| compound | symmetry | functional | calculated energy gap [eV] |
|---|---|---|---|
| KNaSi₂O₅ | #14 | HSE | 6.4 |